{"formula": "H-terminated Ge(100)-(2×1) (one H per dimer atom)", "case": "Cl atom (bonded to Ge of the surface; one of 2 alike) of reacted Cl2 (split into 2 × Cl (on Ge)), coverage 0.78 per nm²", "xc": "HSE06 ΔSCF on r²SCAN+rVV10 geometries", "remark": "other products may be lower", "Cl 2p3/2 BE (vs. E_vac of the adsorbate-free surface, one-point calibration to experiment) [eV]": 203.16}
{"formula": "clean Ir(111)", "case": "Cl atom (in Cl4W; bonded to W) of the adsorbed product of the step WCl5 → WCl4* + Cl*, coverage 0.98 per nm²", "xc": "RPBE ΔSCF on r²SCAN+rVV10 geometries", "remark": "its lab check passed, but had no case like this; the product may have lower forms", "E_B(Cl 2p3/2) (E_F = 0, calibrated to one experimental line) [eV]": 198.24}
{"formula": "chlorinated rutile TiO2(110), with 2.6 terminal Cl and 2.6 bridging Cl per nm²", "case": "surface Cl atom (bonded to Cl and Ti; 0.2 Å above the adsorbate-free surface's top heavy atom) beside reacted F2 (split into 2 × F (on Ti)), coverage 0.87 per nm²", "xc": "HSE06 ΔSCF on r²SCAN+rVV10 geometries", "remark": "its lab check passed, but had no case like this; other products may be lower; less sure, as electrons probably drifted into a level that the hole pulls down", "Cl 2p3/2 BE (vs. E_vac of the adsorbate-free surface, one-point calibration to experiment) [eV]": 205.77}
{"formula": "bare monoclinic HfO2(-111)", "case": "Cl atom (bonded to Cl, and to Hf of the surface) of intact adsorbed Cl2, coverage 0.76 per nm²", "xc": "PBEsol ΔSCF on r²SCAN+rVV10 geometries", "remark": "its lab check passed, but had no case like this; at best metastable, as a reacted form is lower; less sure, as electrons probably drifted into a level that the hole pulls down", "Cl 2p3/2 BE (vs. E_vac of the adsorbate-free surface, one-point calibration to experiment) [eV]": 206.29}
{"formula": "bare bixbyite In2O3(111)", "case": "Cl atom (in Cl3Hf; bonded to Hf) of reacted HfCl4 (split into Cl3Hf (on In and O) and Cl (on In)), coverage 0.56 per nm²", "xc": "PBEsol ΔSCF on r²SCAN+rVV10 geometries", "remark": "its lab check passed, but had no case like this; other products may be lower", "Cl 2p3/2 BE (vs. E_vac of the adsorbate-free surface, one-point calibration to experiment) [eV]": 203.71}
{"formula": "hydroxylated monoclinic ZrO2(-111), with 4.5 bridging OH per nm²", "case": "Cl atom (bonded to Si; one of 3 alike) of intact adsorbed Si2Cl6, coverage 0.75 per nm²", "xc": "PBEsol ΔSCF on r²SCAN+rVV10 geometries", "remark": "its lab check passed, but had no case like this; partly dissociated, with a bond stretched by over 18%; a bond of the surface opens", "Cl 2p3/2 BE (vs. E_vac of the adsorbate-free surface, one-point calibration to experiment) [eV]": 204.08}
{"formula": "silanol-terminated SiO₂ (α-cristobalite, (101) face) with 4.9 single ≡Si–OH sites per nm²", "case": "Cl atom (in C6H18ClInSbSi2; bonded to In; accepting an H bond from O) of the adsorbed product of the step O-InCl2* + Sb(SiMe3)3 → O-InCl(Sb(SiMe3)2)* + SiMe3Cl (earlier: InCl3 monomer binds at O-H and loses Cl as HCl), coverage 0.61 per nm²", "xc": "PBEsol ΔSCF on r²SCAN+rVV10 geometries", "remark": "its lab check passed, but had no case like this; the product may have lower forms; less sure, as electrons probably drifted into a level that the hole pulls down", "Cl 2p3/2 BE (vs. E_vac of the adsorbate-free surface, one-point calibration to experiment) [eV]": 204.42}
{"formula": "bare (0001)-oriented slab of hexagonal La₂O₃", "case": "Cl atom (in Cl2HSi; bonded to Si, and to La of the surface; one of 2 alike) of reacted SiHCl3 (split into Cl2HSi (on La and O) and Cl (on La)), coverage 0.83 per nm²", "xc": "HSE06 ΔSCF on r²SCAN+rVV10 geometries", "remark": "its lab check passed, but had no case like this; other products may be lower; a little less sure, as it converged slowly", "Cl 2p3/2 BE (vs. E_vac of the adsorbate-free surface, one-point calibration to experiment) [eV]": 204.77}